First-principles data

Formula; Space group; System; Theory; Remark; Result
rutile vanadium dioxide; #136; P_O defect, 1 in 16; r2SCAN; doubtful; energy of substitution 5.56 eV
Hf2SnSSe5; #156; Al_Sn defect, 1 in 4; HSE06+D3(BJ); -; "calculated electronic gap between occupied and empty levels 0.000 eV; highest spin magnetic moment among all atomic sites 0.128 μB"
KGeH3 (potassium germyl); #11; Sb_Ge defect, 1 in 6; PBEsol; doubtful: two programs disagree under PBEsol; total spin magnetic moment of the cell 0.272 μB
MoCr2; Fd-3m; neutral Mo-on-Cr antisite, 24-atom cell; optB86b-vdW; -; electronic DOS in a window of about ±0.4 eV centered on the Fermi energy 1.307 states/eV per atom
ZrSnS4; C2/c; sheet, 2 layers; LDA; -; average electron effective mass 0.55 m_e
CuBiS2(11-20) slab; #166; 10.4 Å film; HSEsol; -; electron affinity 4.14 eV
Mn3WO6; R3; neutral Mn vacancy (site 2 of 3), 40-atom cell; TASK; -; "total spin magnetic moment of the cell 17 μB; highest spin magnetic moment among all atomic sites 4.595 μB"
HfVSi2O7; #5; Se_O defect (site 1 of 4), 1 in 21; r2SCAN; -; "unit cell dimension a 6.599 Å; cell parameter along the b axis 8.550 Å; unit-cell parameter c 4.765 Å; mean distance between the dopant and its 2 nearest neighbours 2.412 Å; atomic volume change ΔΩ/Ω_0 2.776 %"
AgCu3Zn4; #123; neutral V_Zn defect, 32-atom cell; r2SCAN; -; electronic DOS in a window of about ±0.4 eV centered on the Fermi energy 0.255 states/eV per atom
Heusler TaCo2Ga(1 1 0) slab; -; 4.2 Å film; WC; -; "electronic DOS in a window of about ±0.2 eV centered on the Fermi energy 1.025 states/eV per atom; highest spin magnetic moment among all atomic sites 0.001 μB"
NbWMo14; #123; -; WC; -; electronic DOS in a window of about ±0.4 eV centered on the Fermi energy 0.610 states/eV per atom
CsMnVCl6; P312; (11-20) surface, 6.3 Å film; r2SCAN; -; net magnetic moment μ 0.78 μB per atom
FePt2Au(11-20) slab; #166; 5.5 Å film; HSE12s; -; calculated bandgap energy 0.00 eV
CaZn2P2(10-11) slab; #164; 6.1 Å film; LDA; -; electron affinity 4.17 eV
Ca3Pt4Ga4; #121; Al_Ga defect, 1 in 12; PBEsol; -; energy of substitution -0.24 eV
HfZrO(11-20) slab; #156; 4.8 Å film; vdW-DF2; doubtful: it includes the strain energy of another functional's geometry; E_surf 1.65 J m-2
Ir2Rh; -; film with its surfaces parallel to the (001) planes, about 11 Å thick, with Ag for the outermost Rh; HSE06; -; calculated bandgap energy 0.00 eV
In2Al2N3P; #6; neutral N_P defect, 32-atom cell, from the pure elements; PET-OMAD-S (machine-learned potential); -; formation enthalpy -1.76 eV
K3BiAs6Se12; #147; neutral V_K defect (12-fold site), 44-atom cell, from the pure elements; HSE06; doubtful: it includes the strain energy of another functional's geometry; formation enthalpy 3.64 eV
Si; Ia-3; Nb substituting for Si, 1 in 64; r2SCAN; -; energy of substitution 1.84 eV
Sr2In3; #12; Cd_In defect (9-fold site), 1 in 18; HSE06; doubtful: it includes the strain energy of another functional's geometry; energy of substitution 0.31 eV
Ag2AlTe3; #9; -; PBEsol; -; electronic DOS in a window of about ±0.4 eV centered on the Fermi energy 0.456 states/eV per atom
Zr3O; #167; -; optPBE-vdW; doubtful: it includes the strain energy of another functional's geometry; E_form -1.49 eV/atom
La2NiN2; #139; neutral V_Ni defect, 25-atom cell; HSEsol; -; electronic DOS in a window of about ±0.4 eV centered on the Fermi energy 0.143 states/eV per atom